Simulation summary

At the ωB97M-V/C-PCM//B3LYP-D4 level, the aqueous oxidation of the Si-Si bond of SiH2(NH2)-SiH3 (a cluster model of silicon-rich nitride) by peracetic acid (extra explicit H2O: 3, etchant: 1 mol/L, reaction type: multistep oxidation) (remark: this method missed its lab check; the change with temperature is unreliable; probably overstates the barrier, as another protonated group would leave first) shows a log10(k_Eyring/s⁻¹) per bond at 80 °C with 1 mol/L etchant of 6.1. According to LC-ωPBE-D3(BJ)/SMD//B3LYP-D4, the breaking of the Ge-O bond in a cluster model of GeO₂, Ge(OH)₃-OGe(OH)₃, on reaction with OH⁻ in the aqueous phase (4 extra explicit H2O, [etchant] = 1 M, associative pathway) (remark: this method missed its lab check; the change with temperature is unreliable) has a log10(k_Eyring/s⁻¹) per bond at 80 °C with 1 mol/L etchant of 7.4. At the r2SCAN-D4/SMD//B3LYP-D4 level, aqueous-phase Zn–O bond scission by H₃PO₄ in the Zn(OH)(H₂O)₂–OIn(OH)₂(H₂O) cluster model of In-, Ga-, Zn- or Sn-based oxides (IGZO, ITO, etc.) (explicit solvation by 3 further H2O, 1 mol dm⁻³ etchant, mechanism in which the metal first coordinates the new ligand) (remark: this method missed its lab check; the change with temperature is unreliable; a lower path may exist; the metal has fewer neighbors than in many solids, so may react far more easily than its film; the metal may hold too few waters; ωB97M-V's barriers on metals are below measured ones; forms with a further bridge, which can be much lower, were left out) shows a log10(k_Eyring/s⁻¹) per bond at 80 °C with 1 mol/L etchant of 8.5 and a log10(k_Eyring/s⁻¹) per bond at 160 °C with 1 mol/L etchant of 9.4. At the PBE0-D3(BJ)/SMD//B3LYP-D4 level, the aqueous cleavage of the Si-O bond of Si(OSiH3)F2-OSiH3 (a cluster model of SiO2) by H3PO4 (1 further explicit water, etchant at 1 mol/L, associative path) (remark: this method missed its lab check; the change with temperature is unreliable) shows a log10(k_Eyring/s⁻¹) per bond at 80 °C with 1 mol/L etchant of 3.7 and a log10(k_Eyring/s⁻¹) per bond at 160 °C with 1 mol/L etchant of 3.5.